Computed values

At the r2SCAN on HSE06 geometries level, the niobium-zinc pair (Nb$_\text{Sn}$–Zn$_\text{Sn}$) in rutile tin dioxide (charge +1, spin 1, about C1 symmetry, nucleus: Nb with 6 O at 1.83 to 2.10 Å, part of the defect, 4.89 Å from the atom with the most spin) (remark: not checked against measurements; the sign means little, as η is near 1) shows a ⁹³Nb quadrupole coupling constant e²Qq/h of -42.6 MHz.

At the DD-PBE0 on HSE06 geometries level, the niobium-sulfur pair (Nb$_\text{Hf}$–S$_\text{O}$) in monoclinic hafnium oxide (charge -1, spin 1, on the O site with 3 Hf at a mean 2.08 Å, about C1 symmetry, nucleus: Nb with 6 O at 2.16 to 2.25 Å and 1 S at 2.34 Å, part of the defect and with the most spin) (remark: not checked against measurements) shows a ⁹³Nb quadrupole coupling constant e²Qq/h of 66.9 MHz.

According to r2SCAN on HSE06 geometries, the niobium-vacancy pair (Nb$_\text{Zr}$–V$_\text{O}$) in m-zirconia (charge 0, spin 1/2, on the O site with 4 Zr at a mean 2.21 Å, about C1 symmetry, nucleus: Nb with 6 O at 2.04 to 2.26 Å, part of the defect and with the most spin) (remark: not checked against measurements) has a ⁹³Nb quadrupole coupling constant e²Qq/h of -82.1 MHz.

At the HSE level, Nb on Al's site in alpha-Al2O3 (R-3c) (charge 0, spin 1, about C3 symmetry, nucleus: Nb with 6 O at 2.04 to 2.13 Å, part of the defect and with the most spin) (remark: not checked against measurements) shows a ⁹³Nb quadrupole coupling constant e²Qq/h of -125 MHz and a η$_{EFG}$ of 0.00.